Calculated properties

Task: estimate the r²SCAN result for tetragonal MnBaGe [P4/nmm, tetragonal].
Answer: bulk modulus 30 GPa

Q: What does r²SCAN give for orthorhombic CuFeO5As [Pnma, orthorhombic]?
A: The bulk modulus is 131 GPa.

Q: What does r²SCAN give for Ga4As3P [P-43m]?
A: The bulk modulus is 76 GPa.

Q: What does r²SCAN+rVV10 give for delafossite CuLaO2?
A: The bulk modulus is 111 GPa.
Experimentally, CuLaO2 (R-3m) has a bulk modulus of 154 GPa (delafossite, rhombohedral, powder, high-pressure XRD).